{"formula": "a-Sb-Se-Ga (38 at.% Se and 5 at.% Ga, balance Sb)", "xc": "r2SCAN with HSE06's shift", "remark": "a learned potential made the glass", "refractive index at 1550 nm": 4.499}